compound, case, theory, remark, result
Ge-H bond oxidation by H₂O₂ in water (SiGe cluster model Ge(SiH₃)₂(OH)-H), multistep oxidation in 1 M etchant with 3 extra explicit solvent waters, r²SCAN-D4/SMD//B3LYP-D4, this method missed its lab check; the change with temperature is unreliable; ωB97M-V's barriers for Ge and SiGe are far above those from measured etch rates, "log10 of the Eyring rate per bond in s⁻¹ (80 °C, 1 mol/L of etchant) -5.4"
the aqueous cleavage of the Ge-Ge bond of GeH(OH)2-GeH3 (a cluster model of germanium) by F⁻ with NH4⁺, "3 further explicit waters, etchant at 1 mol/L, its parts already together, direct path with no adduct", ωB97M-V/C-PCM//B3LYP-D4, this method missed its lab check; the change with temperature is unreliable; ωB97M-V's barriers for Ge and SiGe are far above those from measured etch rates, "log10 of the Eyring rate per bond in s⁻¹ (80 °C, 1 mol/L of preassociated etchant) -5.7"
"aqueous oxidation of the Ge-Si bond of Ge(OH)2-Si on an edge of a ten-atom cage cut from silicon and capped with H, as on a (100) face, with Si elsewhere (a cluster model of SiGe) by HO2⁻", multistep oxidation in 1 M etchant with 3 extra explicit solvent waters, ωB97M-V/C-PCM//B3LYP-D4, this method missed its lab check; the change with temperature is unreliable; ωB97M-V's barriers for Ge and SiGe are far above those from measured etch rates, "log10 of the Eyring rate per bond in s⁻¹ (80 °C, 1 mol/L of etchant) 8.4"
water-induced Zn–Te bond scission in aqueous Zn(OH)(H₂O)₂-TeH (a molecular model of ZnTe), "hydrolyzed in pure water, 3 more waters included explicitly", PBE0-D3(BJ)/SMD//B3LYP-D4, "this method missed its lab check; the change with temperature is unreliable; the vibrations don't confirm a saddle; the metal has fewer neighbors than in many solids, so may react far more easily than its film; the metal may hold too few waters; ωB97M-V's barriers on metals are below measured ones", "log10 of the Eyring rate per bond in s⁻¹ (80 °C, in pure water) 5.3; log10 of the Eyring rate per bond in s⁻¹ (160 °C, in pure water) 5.4"
Si-O bond cleavage in Si(C(CH₃)₃)(OH)₂-OSiH₃ by HF plus H₃O⁺ in aqueous solution (low-k film or silane monolayer cluster model), "microsolvated by 3 additional H2O, c(preassociated etchant) = 1 mol/L, associative path", ωB97M-V/C-PCM//B3LYP-D4, this method missed its lab check; the change with temperature is unreliable, "log10 of the Eyring rate per bond in s⁻¹ (80 °C, 1 mol/L of preassociated etchant) 0.1"
reaction in which H₂O₂ oxidizes the Si-Si bond of the silicon model cluster Si(OH)₃-SiH₂F in water, multistep oxidation in 1 M etchant with 3 extra explicit solvent waters, PBE0-D3(BJ)/SMD//B3LYP-D4, this method missed its lab check; the change with temperature is unreliable, "log10 of the Eyring rate per bond in s⁻¹ (80 °C, 1 mol/L of etchant) 2.9"
aqueous oxidation of the Si-Si bond of SiF-Si across the dimer of a nine-atom cage cut from Si(100) and capped with H (a cluster model of silicon) by HO2⁻, multistep oxidation in 1 M etchant with 3 extra explicit solvent waters, ωB97M-V/C-PCM//B3LYP-D4, "this method missed its lab check; the change with temperature is unreliable; rough, as its top isn't a saddle", "log10 of the Eyring rate per bond in s⁻¹ (80 °C, 1 mol/L of etchant) 6.6"
HF-assisted oxidation by H₂O₂ in water of the Si-Ge bond in a Si(GeH₃)₂(OH)-GeH₃ cluster representing SiGe, "3 extra explicit H2O, preassociated etchant at 1 mol/L, multistep oxidation", PBE0-D3(BJ)/SMD//B3LYP-D4, this method missed its lab check; the change with temperature is unreliable; a structure keeps a stray imaginary mode; ωB97M-V's barriers for Ge and SiGe are far above those from measured etch rates, "log10 of the Eyring rate per bond in s⁻¹ (80 °C, 1 mol/L of preassociated etchant) -0.7"